Computed values

Compound & Symmetry & Case & Theory & Remark & Surface energy [J/m2] \\
\hline
MnMoNbTa & P4mm & (110) face, 8.8-Å-thick slab & HSE06 & doubtful: it includes the strain energy of another functional's geometry & 3.00 \\
FeMnCaSi2 & I-4m2 & (100) face, 5.8-Å-thick slab & GGA-PBEsol & - & 1.88 \\
Al3Ag & P4/nmm & (110) face, 4.1-Å-thick slab & GGA-PBEsol & - & 1.13 \\
AuTa4SiC2 & P-6m2 & (11-20) face, 7.9-Å-thick slab & MACE-MPA-0 (machine-learned potential) & - & 2.31 \\